| formula | symmetry | case | method | remark | isotropic ⁷⁵As hyperfine coupling a [MHz] | axial ⁷⁵As hyperfine coupling b (A∥ = a + 2b) [MHz] |
|---|---|---|---|---|---|---|
| zinc-blende GaAs | F4̄3m, cubic | complex of a hydrogen interstitial defect and an arsenic vacancy defect, charge -1, spin 1/2, about C1 symmetry, nucleus: As with 4 Ga at 2.44 to 2.48 Å, 2.48 Å from the atom with the most spin | PBEsol on HSE06 geometries | this charge is never the stable one; the isotropic part lacks core polarization; in a test radical the isotropic part was over 25% off the all-electron value | 124 | 14.4 |